crystal, space group, system, functional, remark, result
layered hexagonal (held flat) GaN with Y on 8.33% of the cation sites, -, "clamped to the wurtzite phase's (0001) plane at +2% biaxial strain, one quasi-random Ga44Y4N48 cell", r2SCAN+rVV10, not checked against measurements, lattice parameter a 3.296 Å; unit-cell dimension along the c axis 4.881 Å
ordered In0.125Al0.875N, "Cm, no. 8", "magnesium-on-indium substitution, ordered alloy, Δμ_Mg = -1.4 eV and Δμ_In = 0 eV relative to the elemental phases", r2SCAN with HSE06 band edges + a polaron self-interaction correction, not checked against measurements, ΔEf(q = 0) with the Fermi energy at the VBM 1.23 eV
product complex of the gas-phase protolysis Cu(Me-amd) + CH3OH → Cu(CH3O) + HMe-amd, -, "singlet; HMe-amd: N,N'-dimethylacetamidine, Me-amd: N,N'-dimethylacetamidinate", ωB97X-D3(BJ), -, hydrogen–nitrogen distance for the bond that the reaction forms 1.00 Å; bond order (Mayer) of the H–N bond formed on going from reactants to products 0.98
LiTaO3, R3c, "LiNbO3-type structure, in shear on (0001) along [-1100], other stresses relaxed", r²SCAN, past the first instability in r2SCAN, change in volume when sheared to 17.5% strain 3.8 %; change in volume when sheared to 18.4% strain 4.4 %; change in volume when sheared to 19.2% strain 5.0 %; change in volume when sheared to 21% strain 6.2 %; change in volume when sheared to 24.5% strain 8.5 %
amorphous indium zinc oxide (In:Zn = 1:1) with self-trapped holes forming a peroxide defect of charge +2, -, "within a few Å of an O site at EV, initially d(O–Zn) = 1.90, 1.92 Å and d(O–In) = 2.13 Å", HISS, "a learned potential made the glass; not checked against measurements, and a related check on crystals missed; one site in one model; includes a lasting rearrangement of the glass", (2+/0) CTL below the CBM 1.72 eV; (2+/0) CTL above the VBM 1.11 eV
an NbOI2-type monolayer of NbOCl2, -, "at +2% strain along the halogen-bridged axis with the other axis held, relaxed from a polar start", r2SCAN+rVV10, not checked against measurements, 2D stress along the metal-oxygen chain axis (positive if tensile) 0.11 N/m; 2D stress along the halogen-bridged axis (positive if tensile) 1.42 N/m
gas-phase dissociation SiMe3(NHtBu)⁺ → SiMe2(NHtBu) + CH3⁺, -, -, ωB97M-V//ωB97X-D3(BJ), not checked against measurements, dissociation energy (T = 0 K) 5.85 eV
the reaction Ti(CH3)2Cp2* → Ti(cyclo[CCHCHCHCH])(CH3)2(Cp)* + H* on Al-terminated Al3Ti(110), -, -, harmonic transition-state theory on rev-vdW-DF2, this method missed its lab check on barriers; it probably has a faster way to split, "200 °C forward rate constant, log10(k/s⁻¹) 1.7; 300 °C forward rate constant, log10(k/s⁻¹) 3.6; 400 °C forward rate constant, log10(k/s⁻¹) 4.9; log10 of the reverse reaction rate per site in s⁻¹ at unit coverages and 300 °C 3.2; log10 of the reaction probability per gas-surface collision at 300 °C -8.5"